Computed values

| Compound | Symmetry | Theory | Lattice thermal conductivity in its best direction at 300 K by the Boltzmann equation in r2SCAN [W/(m K)] |
|---|---|---|---|
| zinc-blende BeS | F-43m | r2SCAN meta-GGA | 150.06 |
| I12 Rh1 Tb7 | R-3, no. 148 | r2SCAN meta-GGA | 0.54 |
| Cd2 Mg1 Te3 | Imm2, no. 44 | r²SCAN+rVV10 | 4.59 |
| Ge1 In2 Te1 | I-42d, no. 122 | r²SCAN+rVV10 | 5.63 |
| Ca1 Cu2 O4 | I41/a, no. 88 | r²SCAN+rVV10 | 22.09 |
| Be1 Cu2 Ge1 Te4 | I-4, no. 82 | r²SCAN+rVV10 | 13.00 |
| olivine-type LiScSiO4 | - | r2SCAN meta-GGA | 5.48 |
| bridgmanite (MgSiO3) | Pnma | r2SCAN meta-GGA | 16.19 |
| Ga2 O6 Sr3 | I4/mmm, no. 139 | r2SCAN meta-GGA | 6.21 |
| Ga4 Ge1 Sb2 Se1 | I-42m, no. 121 | r²SCAN+rVV10 | 10.18 |
| aluminium nitride | Fm-3m, no. 225 | r2SCAN meta-GGA | 75.33 |
| Cu1 In1 S4 Sn1 | Imma, no. 74 | r²SCAN+rVV10 | 5.47 |